Simulation summary

* InGaZnO₄ [#10], Li–vacancy defect pair (Li_Zn–V_O), cation-ordered structure, O site coordinated by 3 In + 1 Zn, average distance 2.12 Å, total magnetic moment 0 μB for q = +1 and 1 μB for q = 0, metastable configuration for q = +1: DFT (r2SCAN) (remark: one charge is never the lowest (negative U); one charge would lose its carrier to a band; from an extrapolated curve; such barriers missed their lab check, and real ones can be far lower) classical electron capture barrier at charge +1 from the configuration coordinate diagram 0.21 eV, electron capture barrier from Marcus theory (initial charge state +1) 0.22 eV, ΔE_b for h⁺ capture (Marcus), initial charge state 0 0.31 eV
* low quartz (SiO₂), vacancy–vacancy defect pair (V_O–V_Si), spin magnetic moments of 1 and 0 μB in charge states -1 and -2, respectively: HISS (remark: it has rearranged away from the named sites; the carrier changes its orbital on the way; such barriers missed their lab check, and real ones can be far lower) classical electron capture barrier at charge -1 from the configuration coordinate diagram 1.31 eV, electron capture barrier from Marcus theory (initial charge state -1) 1.28 eV, ΔE_b for h⁺ capture (Marcus), initial charge state -2 1.94 eV
* wurtzite AlN [P63mc], Ru on Al's site, net spin 1 μB at charge 0 and 2 μB at charge -1: DFT (r2SCAN) (remark: the spin is unsure; such barriers missed their lab check, and real ones can be far lower) classical electron capture barrier at charge 0 from the configuration coordinate diagram 0.55 eV, electron capture barrier from Marcus theory (initial charge state 0) 0.54 eV, ΔE_b for h⁺ capture (Marcus), initial charge state -1 2.12 eV
* β-Si₃N₄, Mn substituting for Si, spin magnetic moments of 4 and 5 μB in charge states -1 and -2, respectively: HISS (remark: such barriers missed their lab check, and real ones can be far lower) classical electron capture barrier at charge -1 from the configuration coordinate diagram 1.98 eV, electron capture barrier from Marcus theory (initial charge state -1) 1.89 eV, ΔE_b for h⁺ capture (Marcus), initial charge state -2 1.38 eV
* monoclinic HfO2 [P21/c], Re on Hf's site, net spin 2 μB at charge -1 and 3 μB at charge -2: DD-r2SCAN (remark: a lower electronic state was found; one charge is never the lowest (negative U); the spin is unsure; one vibration describes it poorly; from an extrapolated curve; such barriers missed their lab check, and real ones can be far lower) classical electron capture barrier at charge -1 from the configuration coordinate diagram 0.88 eV, electron capture barrier from Marcus theory (initial charge state -1) 0.31 eV
* HfZrO4 [Pc], Pt on Hf's site, net spin 0 μB at charge -2 and 1 μB at charge -3, in a metastable form at charge -2: hybrid DFT (HSE06) (remark: it has rearranged away from the named sites; one charge is never the lowest (negative U); the host also self-traps holes; such barriers missed their lab check, and real ones can be far lower) classical thermal barrier for hole capture from the 1D configuration-coordinate model, starting charge state -3 1.68 eV, ΔE_b for h⁺ capture (Marcus), initial charge state -3 0.84 eV
* diamond cubic Si, C–Zn defect pair (C_Si–Zn_Si), spin magnetic moments of 1 and 0 μB in charge states -1 and -2, respectively: HISS (remark: such barriers missed their lab check, and real ones can be far lower) classical electron capture barrier at charge -1 from the configuration coordinate diagram 0.10 eV, electron capture barrier from Marcus theory (initial charge state -1) 0.14 eV, ΔE_b for h⁺ capture (Marcus), initial charge state -2 0.48 eV
* hexagonal La₂O₃, Mn substituting for La, spin magnetic moments of 2 and 1 μB in charge states +4 and +3, respectively: hybrid DFT (HSE06) (remark: the spin is unsure; may be a broken-symmetry spin state; the carrier changes its orbital on the way; the host also self-traps holes; such barriers missed their lab check, and real ones can be far lower) classical thermal barrier for hole capture from the 1D configuration-coordinate model, starting charge state +3 0.11 eV, ΔE_b for h⁺ capture (Marcus), initial charge state +3 0.11 eV
* 4H-SiC [#186], Tc substituting for Si, Si(h) site, total magnetization 1 μ_B (q = 0) and 0 μ_B (q = -1): DD-r2SCAN (remark: such barriers missed their lab check, and real ones can be far lower) classical electron capture barrier at charge 0 from the configuration coordinate diagram 0.52 eV, electron capture barrier from Marcus theory (initial charge state 0) 0.45 eV
* wurtzite GaN [#186], Ir in an interstitial position, spin magnetic moments of 1 and 0 μB in charge states 0 and -1, respectively: DFT (r2SCAN) (remark: such barriers missed their lab check, and real ones can be far lower) classical electron capture barrier at charge 0 from the configuration coordinate diagram 0.02 eV, electron capture barrier from Marcus theory (initial charge state 0) 0.02 eV, ΔE_b for h⁺ capture (Marcus), initial charge state -1 1.00 eV
* sapphire (Al₂O₃), Rh substituting for Al, spin magnetic moments of 1 and 2 μB in charge states -1 and -2, respectively: HISS (remark: the carrier changes its orbital on the way; such barriers missed their lab check, and real ones can be far lower) classical electron capture barrier at charge -1 from the configuration coordinate diagram 0.12 eV, electron capture barrier from Marcus theory (initial charge state -1) 0.13 eV
* diamond-cubic Ge [Fd-3m], vacancy of Ge next to interstitial H, net spin 1 μB at charge 0 and 0 μB at charge -1: hybrid DFT (HSE06) (remark: the spin is unsure; from an extrapolated curve; such barriers missed their lab check, and real ones can be far lower) classical thermal barrier for hole capture from the 1D configuration-coordinate model, starting charge state -1 0.04 eV
* baddeleyite (ZrO₂), Li substituting for Zr, spin magnetic moments of 1 and 0 μB in charge states 0 and -1, respectively: DD-r2SCAN (remark: the host also self-traps holes; from an extrapolated curve; such barriers missed their lab check, and real ones can be far lower) classical thermal barrier for hole capture from the 1D configuration-coordinate model, starting charge state -1 0.05 eV
* rutile (TiO₂), Ag substituting for Ti, spin magnetic moments of 1 and 0 μB in charge states -2 and -3, respectively: hybrid DFT (HSE06) (remark: depends on the cell's size; the host also self-traps holes; from an extrapolated curve; such barriers missed their lab check, and real ones can be far lower) classical thermal barrier for hole capture from the 1D configuration-coordinate model, starting charge state -3 0.41 eV
* beta-Ga2O3 [C2/m], Tc on Ga's site, on the Ga site with 4 O neighbours at a mean 1.84 Å, net spin 1 μB at charge +3 and 2 μB at charge +2, in a metastable form at charge +2: HISS (remark: such barriers missed their lab check, and real ones can be far lower) classical electron capture barrier at charge +3 from the configuration coordinate diagram 1.54 eV, electron capture barrier from Marcus theory (initial charge state +3) 1.64 eV
* zinc-blende GaAs [F-43m], Ni on Ga's site, net spin 3 μB at charge 0 and 2 μB at charge -1: hybrid DFT (HSE06) (remark: a real capture probably passes through an excited state; such barriers missed their lab check, and real ones can be far lower) classical thermal barrier for hole capture from the 1D configuration-coordinate model, starting charge state -1 0.00 eV
* zinc-blende InP [F-43m], vacancy of P, net spin 0 μB at charge +1 and 1 μB at charge 0: DD-r2SCAN (remark: one charge is never the lowest (negative U); such barriers missed their lab check, and real ones can be far lower) classical electron capture barrier at charge +1 from the configuration coordinate diagram 0.02 eV, electron capture barrier from Marcus theory (initial charge state +1) 0.01 eV, ΔE_b for h⁺ capture (Marcus), initial charge state 0 0.36 eV
* HfSiO₄ [#141], Al substituting for Si, spin magnetic moments of 1 and 0 μB in charge states 0 and -1, respectively: DFT (r2SCAN) (remark: the same atoms are lower as another defect; from an extrapolated curve; such barriers missed their lab check, and real ones can be far lower) classical thermal barrier for hole capture from the 1D configuration-coordinate model, starting charge state -1 0.04 eV, ΔE_b for h⁺ capture (Marcus), initial charge state -1 0.04 eV